DFT results

cubic cesium barium arsenide (CsBaAs) (space group F-43m), (331) surface plane | r2SCAN+rVV10 (remark: may be polar) | surface energy: 0.31 J m-2
monoclinic CLa2N2O2 (space group C2/m) | DFT-r2SCAN | magnetic moment: 0.00 Bohr magnetons per atom
tetragonal Tb-Ni-Cd compound Tb2Ni2Cd (space group P4/mbm) | DFT-r2SCAN (remark: 4f moments left out) | magnetic moment: 0.00 Bohr magnetons per atom
trigonal N4Si2Ti (space group P-3m1), (0001) surface plane | r2SCAN+rVV10 | surface energy: 0.22 J m-2
HgThTe4 (space group P4/nbm) | r2SCAN+rVV10 | volume per atom: 36.1 Å3/atom
SiO2: α-quartz with 2 C and 1 N added, and 2 O removed, in charge state +1, structure 73b4ea | PBEsol | energy change from the start: -1.26 eV
trigonal lithium aluminum titanium oxide (LiAl3Ti2O9) (space group P-3) | DFT-r2SCAN | magnetic moment: 0.00 Bohr magnetons per atom
Zn2BeS3 (space group Imm2), interstitial H | r2SCAN+rVV10, against HSE06's band edges | depth of the hydrogen interstitial donor level below the conduction band edge: 2.03 eV | acceptor ionization energy ΔE_A from the valence band edge: 2.08 eV | depth of the defect's deepest level from the nearer band edge: 2.03 eV
MgCu2-type W2Zr, (100) surface plane | DFT-PBE | surface energy: 3.10 J m-2
orthorhombic barium nickel carbide (BaNiC) (space group Pnma) | DFT-r2SCAN | heat of formation: 0.14 eV/atom
rhombohedral Pd-Pb compound Pd4Pb5 (space group R3m) | r2SCAN+rVV10 | Fermi-level density of states: 0.471 per eV per atom
orthorhombic CsF7PbTe (space group Pmn21) | DD-r2SCANH with spin-orbit coupling | smallest vertical gap relative to the band gap E_g, both from DD-r2SCANH: 0.20 eV
Cu2O, doped with 10^15 cm⁻³ Ca, grown at 840 °C with anion share 1 and 10^0 bar of hydrogen, annealed at 700 °C | HSE06 defect energies in mass-action equilibrium (remark: hydrogen from H2 or its compound with the anion, whichever gives it the lower chemical potential) | log10 of the compensating charge concentration in cm⁻³: 13.89
SnMe2(OCH2CF3)2, 250 °C | PBE-D3 | reaction energy on oxide: -0.18 eV | log10 of the oxide selectivity: 0.03 | log₁₀ of the exposure needed for conformal coating of the hole (Pa·s): 1.91 | log₁₀ θ (slower surface): 0.00
monoclinic ClCuTe2 (space group P21/c) | DFT-HSE06 | theoretical E_gap: 1.19 eV [lab value: optical gap 1.2 eV (single crystal, 298 K, spectral reflectance)]
WC-type MoN, (30-31) surface plane | r2SCAN+rVV10 | surface energy: 2.23 J m-2